At the r2SCAN meta-GGA level, the (11-22) surface plane of NiNb5Ge3 in No. 193 shows a surface energy of 2.09 J/m^2. At the r2SCAN meta-GGA level, the (10-14) surface plane of WFeN2 in No. 194 (remark: perhaps lowered by a distortion) shows a surface energy of 2.13 J/m^2. According to r2SCAN+rVV10, the (103) surface plane of SnCsTe2 in No. 129 (remark: perhaps lowered by a distortion) has a surface energy of 0.18 J/m^2. At the r2SCAN meta-GGA level, the (100) surface of AgCu2NbTe4 in P-42m shows a surface energy of 0.38 J/m^2. According to r2SCAN meta-GGA, the (10-2) surface plane of MgTlB5O10 in No. 14 has a surface energy of 0.94 J/m^2. According to r2SCAN meta-GGA, the (001) surface plane of IrNi3As4Se4 in No. 1 has a surface energy of 0.63 J/m^2. At the r2SCAN meta-GGA level, the (10-13) surface plane of Co2Hf in No. 194 shows a surface energy of 2.41 J/m^2. At the GGA-PBEsol level, the (100) surface of HfZr2Ge in P42/n shows a surface energy of 2.02 J/m^2. According to r2SCAN meta-GGA, the (001) surface plane of Al2FeRe2Ti in No. 12 has a surface energy of 2.24 J/m^2. According to r2SCAN meta-GGA, the (11-1) surface plane of In16PbSe7S16 in No. 5 (remark: perhaps lowered by a distortion) has a surface energy of 0.38 J/m^2. At the r2SCAN meta-GGA level, the (021) surface of AlN in Cmc21 (remark: may be polar) shows a surface energy of 2.61 J/m^2. At the r2SCAN+rVV10 level, the (30-1) surface plane of GaInI3 in No. 14 shows a surface energy of 0.20 J/m^2.